{"formula": "HfZrO4", "sg": "Pc", "case": "C on O's site, polar orthorhombic phase, Hf and Zr in alternate (001) planes, charge +1, spin 1/2, on the O site with 2 Hf and 2 Zr at a mean 2.19 Å, about C1 symmetry, nucleus: Zr with 7 O at 2.04 to 2.27 Å, 4.52 Å from the atom with the most spin", "xc": "DD-PBE0 on HSE06 geometries", "remark": "this charge is never the stable one; the isotropic part is numerically unsure by about 3 MHz; the isotropic part lacks core polarization", "isotropic component of the ⁹¹Zr hyperfine tensor [MHz]": -7.70}
{"formula": "monoclinic ZrO2", "sg": "P21/c", "case": "Fe on Zr's site, charge +1, spin 5/2, about C1 symmetry, nucleus: Zr with 7 O at 2.04 to 2.29 Å, 3.15 Å from the atom with the most spin", "xc": "HSE06", "remark": "hardly checked against measurements for such a metal; the isotropic part is numerically unsure by about 3 MHz; the isotropic part lacks core polarization", "isotropic component of the ⁹¹Zr hyperfine tensor [MHz]": -2.71}